Simulation summary

regular O atom near the interface of SiO2 on 4H-SiC(1-100), 2.0 Å into the amorphous SiO2 from interface 1, total charge +1, reaction: among the atoms of H in a bond of the channel, a step that breaks C-H and forms O-H by r2SCAN (remark: one path at one site in one model; a more direct path may be much lower; the products have a lower arrangement; only H's modes are counted; not checked against measurements) -> zero-point energy contribution to the forward reaction barrier for hydrogen (¹H) -0.125 eV, ZPE correction to the forward barrier (D) -0.089 eV, ZPVE correction to the reverse reaction barrier with H -0.120 eV, zero-point energy correction to the reverse barrier for deuterium -0.085 eV, ΔZPE of reaction for H -0.005 eV, ΔZPE of reaction for D -0.004 eV
SiO2 on Si0.75Ge0.25(110) strained to Si, Si dangling bond (backed by three Si, a centre of the Pb family) near the interface, 0.7 Å into the Si0.75Ge0.25 from interface 2, total charge 0, reaction: Si• + H2O → Si-OH + H by r2SCAN (remark: one path at one site in one model; the bonds that change differ from those named; the released atom ends up bonded, not free; the products have a lower arrangement; only H's modes are counted; not checked against measurements) -> zero-point energy contribution to the forward reaction barrier for hydrogen (¹H) -0.211 eV, ZPE correction to the forward barrier (D) -0.149 eV, ZPVE correction to the reverse reaction barrier with H -0.072 eV, zero-point energy correction to the reverse barrier for deuterium -0.051 eV, ΔZPE of reaction for H -0.139 eV, ΔZPE of reaction for D -0.098 eV
Ru(CO)5* → Ru(CO)4* + CO* on Ru(0001) precovered with 10.1 H atoms/nm², 1.59 nm² surface supercell by rev-vdW-DF2 (remark: the search may have missed a lower arrangement of the layer) -> ΔZPE‡ (forward) -0.02 eV
V_O near an interface of the Al-doped HfO2/SiO2/Si(001) stack, 0.2 Å into the amorphous HfO2 from interface 3, the second interface of SiO2 with HfO2, total charge +1, reaction: H in the O vacancy → the vacancy + H on a nearby anion by r2SCAN (remark: one path at one site in one model; an end point may not be fully relaxed; the products have a lower arrangement; only H's modes are counted; not checked against measurements) -> zero-point energy contribution to the forward reaction barrier for hydrogen (¹H) -0.083 eV, ZPE correction to the forward barrier (D) -0.059 eV, ZPVE correction to the reverse reaction barrier with H -0.158 eV, zero-point energy correction to the reverse barrier for deuterium -0.112 eV, ΔZPE of reaction for H 0.075 eV, ΔZPE of reaction for D 0.053 eV
N vacancy near the interface of Si3N4 on the polar faces of Al0.25Ga0.75N, 1.4 Å into the amorphous Si3N4 from interface 2, the N face, (000-1), of Al0.25Ga0.75N against Si3N4, total charge +1, reaction: the N vacancy + H2 → 2 H on its cations by r2SCAN (remark: one path at one site in one model; the bonds that change differ from those named; the reactants have a lower arrangement; only H's modes are counted; not checked against measurements) -> zero-point energy contribution to the forward reaction barrier for hydrogen (¹H) -0.027 eV, ZPE correction to the forward barrier (D) -0.019 eV, ZPVE correction to the reverse reaction barrier with H -0.090 eV, zero-point energy correction to the reverse barrier for deuterium -0.064 eV, ΔZPE of reaction for H 0.063 eV, ΔZPE of reaction for D 0.045 eV
Si dangling bond back-bonded to three Si atoms near the Al2O3/Si(001) interface, 0.5 Å into the Si from interface 2, the lower (001) face of Si against Al2O3, total charge 0, reaction: Si-H → H in one of that atom's back bonds by r2SCAN (remark: one path at one site in one model; only H's modes are counted; the same calculation in HSE06 missed its lab check) -> zero-point energy contribution to the forward reaction barrier for hydrogen (¹H) -0.045 eV, ZPE correction to the forward barrier (D) -0.032 eV, ZPVE correction to the reverse reaction barrier with H -0.026 eV, zero-point energy correction to the reverse barrier for deuterium -0.019 eV, ΔZPE of reaction for H -0.019 eV, ΔZPE of reaction for D -0.013 eV
an O vacancy near the interface of orthorhombic HfO2(100) on amorphous SiO2, 1.8 Å into the orthorhombic HfO2 from interface 1, total charge 0, reaction: the O vacancy + H2 → 2 H on its cations by r2SCAN (remark: one path at one site in one model; an end point may not be fully relaxed; more than one step, with one saddle converged; the path dips below its end; only H's modes are counted; not checked against measurements) -> zero-point energy contribution to the forward reaction barrier for hydrogen (¹H) 0.006 eV, ZPE correction to the forward barrier (D) 0.004 eV, ZPVE correction to the reverse reaction barrier with H -0.040 eV, zero-point energy correction to the reverse barrier for deuterium -0.028 eV, ΔZPE of reaction for H 0.046 eV, ΔZPE of reaction for D 0.032 eV
unbroken Ga-O bond near the interface between amorphous SiO2 and β-Ga2O3(-201), 0.0 Å into the β-Ga2O3 from interface 1, total charge 0, reaction: Ga-O + NH3 → Ga-NH2 + H-O by r2SCAN (remark: one path at one site in one model; only H's modes are counted, with one too many at the saddle; not checked against measurements) -> zero-point energy contribution to the forward reaction barrier for hydrogen (¹H) -0.033 eV, ZPE correction to the forward barrier (D) -0.024 eV, ZPVE correction to the reverse reaction barrier with H -0.011 eV, zero-point energy correction to the reverse barrier for deuterium -0.008 eV, ΔZPE of reaction for H -0.023 eV, ΔZPE of reaction for D -0.016 eV
a-Y2O3/a-SiO2 interface with a nearby oxygen vacancy, 1.3 Å into the amorphous Y2O3 from interface 1, total charge 0, reaction: among the atoms of the O vacancy + H2, a step that breaks Y-O, Y-H, Y-O and Y-H and forms Y-H, Y-O, Y-H and Y-H by r2SCAN (remark: one path at one site in one model; a more direct path may be much lower; an end point may not be fully relaxed; more than one step, with one saddle converged; the path dips below its end; only H's modes are counted, with one too many at the saddle; not checked against measurements) -> zero-point energy contribution to the forward reaction barrier for hydrogen (¹H) -0.004 eV, ZPE correction to the forward barrier (D) -0.003 eV, ZPVE correction to the reverse reaction barrier with H -0.041 eV, zero-point energy correction to the reverse barrier for deuterium -0.029 eV, ΔZPE of reaction for H 0.038 eV, ΔZPE of reaction for D 0.027 eV
a-La2O3/a-SiO2 interface with a nearby oxygen vacancy, 6.1 Å into the amorphous La2O3 from interface 1, total charge +2, reaction: H in the O vacancy + H on a nearby anion → the vacancy + H2 by r2SCAN (remark: one path at one site in one model; the end is hardly a minimum; only H's modes are counted, with one too many at the saddle; not checked against measurements) -> zero-point energy contribution to the forward reaction barrier for hydrogen (¹H) -0.033 eV, ZPE correction to the forward barrier (D) -0.024 eV, ZPVE correction to the reverse reaction barrier with H -0.008 eV, zero-point energy correction to the reverse barrier for deuterium -0.005 eV, ΔZPE of reaction for H -0.026 eV, ΔZPE of reaction for D -0.018 eV
a Ge dangling bond (backed by three O) near the interface of GeO2 on Ge(001), 3.7 Å into the amorphous GeO2 from interface 2, total charge 0, reaction: Ge• + HF → Ge-F + H by r2SCAN (remark: one path at one site in one model; only H's modes are counted; not checked against measurements) -> zero-point energy contribution to the forward reaction barrier for hydrogen (¹H) -0.210 eV, ZPE correction to the forward barrier (D) -0.149 eV, ZPVE correction to the reverse reaction barrier with H 0.021 eV, zero-point energy correction to the reverse barrier for deuterium 0.015 eV, ΔZPE of reaction for H -0.231 eV, ΔZPE of reaction for D -0.164 eV
reaction Ni(acac)2* → Ni(CH3C(O)CC(CH3)O)(acac)* + H* on Al/Ni-terminated NiAl(110) precovered with 1.2 acac per nm², 1.64 nm² cell, acac: acetylacetonate by rev-vdW-DF2 (remark: the barrier may be far too high, as the path may not begin at the reactant's lowest pose) -> ΔZPE‡ (forward) -0.12 eV
an N dangling bond (backed by two Si) near the interface of Si2N2O on Si(001), 0.9 Å into the amorphous Si2N2O from interface 1, total charge +1, reaction: N-H → bare N + H in a nearby bond by r2SCAN (remark: one path at one site in one model; only H's modes are counted, with one too many at the saddle; not checked against measurements) -> zero-point energy contribution to the forward reaction barrier for hydrogen (¹H) -0.155 eV, ZPE correction to the forward barrier (D) -0.109 eV, ZPVE correction to the reverse reaction barrier with H -0.055 eV, zero-point energy correction to the reverse barrier for deuterium -0.039 eV, ΔZPE of reaction for H -0.099 eV, ΔZPE of reaction for D -0.070 eV
V_O near the interface of orthorhombic Hf0.5Zr0.5O2 with its (100) face on amorphous Al2O3, 5.9 Å into the orthorhombic Hf0.5Zr0.5O2 from interface 1, total charge 0, reaction: among the atoms of the O vacancy + H2, a step that breaks Zr-H and Hf-H and forms Hf-H by r2SCAN (remark: one path at one site in one model; a more direct path may be much lower; the start was held apart, and is no minimum; a doubtful saddle; no saddle lies above both ends; only H's modes are counted; not checked against measurements) -> zero-point energy contribution to the forward reaction barrier for hydrogen (¹H) 0.000 eV, ZPE correction to the forward barrier (D) 0.000 eV, ZPVE correction to the reverse reaction barrier with H -0.028 eV, zero-point energy correction to the reverse barrier for deuterium -0.019 eV, ΔZPE of reaction for H 0.028 eV, ΔZPE of reaction for D 0.019 eV
undercoordinated As with one dangling bond, two bonds to Ga and one to Al near the interface of Al2O3-capped, As-terminated GaAs(001), 1.0 Å into the GaAs from interface 2, the lower As-terminated (001) face of GaAs against Al2O3, total charge 0, reaction: As• + NH3 → As-NH2 + H by r2SCAN (remark: one path at one site in one model; the released atom ends up bonded, not free; only H's modes are counted, with one too many at the saddle; not checked against measurements) -> zero-point energy contribution to the forward reaction barrier for hydrogen (¹H) -0.153 eV, ZPE correction to the forward barrier (D) -0.108 eV, ZPVE correction to the reverse reaction barrier with H -0.036 eV, zero-point energy correction to the reverse barrier for deuterium -0.025 eV, ΔZPE of reaction for H -0.117 eV, ΔZPE of reaction for D -0.083 eV
Ga2In≡As• dangling-bond center near the Al2O3/In0.5Ga0.5As(110) interface, 1.0 Å into the In0.5Ga0.5As from interface 1, the upper (110) face of In0.5Ga0.5As against Al2O3, total charge +1, reaction: As-H + H in a bond of the channel → bare As + H2 by r2SCAN (remark: one path at one site in one model; the bonds that change differ from those named; only H's modes are counted; not checked against measurements) -> zero-point energy contribution to the forward reaction barrier for hydrogen (¹H) -0.106 eV, ZPE correction to the forward barrier (D) -0.075 eV, ZPVE correction to the reverse reaction barrier with H -0.083 eV, zero-point energy correction to the reverse barrier for deuterium -0.059 eV, ΔZPE of reaction for H -0.022 eV, ΔZPE of reaction for D -0.016 eV
threefold-coordinated Ga atom with one dangling bond and three N neighbours, near the interface between SiO2 and the polar faces of GaN, 0.7 Å into the GaN from interface 1, the Ga face, (0001), of GaN against SiO2, total charge 0, reaction: Ga• + H2S → Ga-SH + H by r2SCAN (remark: one path at one site in one model; a route with other bond changes is lower; the released atom ends up bonded, not free; more than one step, with one saddle converged; only H's modes are counted, with one too many at the saddle; not checked against measurements) -> zero-point energy contribution to the forward reaction barrier for hydrogen (¹H) -0.012 eV, ZPE correction to the forward barrier (D) -0.008 eV, ZPVE correction to the reverse reaction barrier with H -0.122 eV, zero-point energy correction to the reverse barrier for deuterium -0.087 eV, ΔZPE of reaction for H 0.111 eV, ΔZPE of reaction for D 0.078 eV